Computed values

DFT (r2SCAN) gives an O atom (neighbours Ga at 1.99 Å (which has 5 O), Ga at 2.01 Å (6 O), In at 2.17 Å (5 O), In at 2.49 Å (6 O); 2.28 Å from the defect) at an O vacancy with one H 2.3 Å away (charge 0; as H on metal; the missing O was bonded to 2 In and 1 Ga; the metals nearest to the vacant site are Ga at 1.6 Å, In at 1.9 Å, In at 3.3 Å, In at 3.4 Å and Ga at 3.6 Å) in amorphous In-Ga-Zn-O (In:Ga:Zn = 2:3:1) (remark: not checked against measurements; a learned potential made the glass; this form is never the stable one in HSE06) a Fermi contact coupling A_iso of ¹⁷O of -53.3 MHz, an oxygen-17 principal hyperfine parameter A of smallest magnitude of -38.8 MHz, an oxygen-17 principal hyperfine parameter A of intermediate magnitude of -39.1 MHz and a ¹⁷O hyperfine tensor eigenvalue of greatest magnitude of -81.9 MHz.
HSE06 on r²SCAN geometries predicts that an O atom (neighbours Ga at 1.82 Å (which has 3 O), Zn at 1.90 Å (4 O), Zn at 1.98 Å (5 O); 5.04 Å from the defect) at an O vacancy (charge +1; the missing O was bonded to 2 Ga and 1 Zn; nearest metals Ga at 1.9 Å, Zn at 2.3 Å, Ga at 2.4 Å, Zn at 3.1 Å and Ga at 3.5 Å) in amorphous In-Ga-Zn-O (In:Ga:Zn = 1:1:2) (remark: not checked against measurements; a learned potential made the glass; this form is never the stable one in HSE06) has a Fermi contact coupling A_iso of ¹⁷O of -47.5 MHz, an oxygen-17 principal hyperfine parameter A of smallest magnitude of -36.9 MHz, an oxygen-17 principal hyperfine parameter A of intermediate magnitude of -37.2 MHz and a ¹⁷O hyperfine tensor eigenvalue of greatest magnitude of -68.2 MHz.
DFT (r2SCAN) gives an O atom (neighbours In at 2.08 Å (which has 4 O), Ga at 2.10 Å (4 O), Ga at 2.15 Å (5 O), In at 2.24 Å (6 O); 2.33 Å from the defect) at an O vacancy with one H 3.6 Å away (charge 0; as H on metal; the missing O was bonded to 1 In, 1 Ga and 1 Zn; the metals nearest to the vacant site are In at 1.9 Å, In at 2.0 Å, In at 2.1 Å, In at 3.3 Å and In at 3.8 Å) in amorphous In-Ga-Zn-O (In:Ga:Zn = 2:1:2) (remark: not checked against measurements; a learned potential made the glass; this form is never the stable one in HSE06) a Fermi contact coupling A_iso of ¹⁷O of -29.2 MHz, an oxygen-17 principal hyperfine parameter A of smallest magnitude of -16.8 MHz, an oxygen-17 principal hyperfine parameter A of intermediate magnitude of -16.9 MHz and a ¹⁷O hyperfine tensor eigenvalue of greatest magnitude of -53.8 MHz.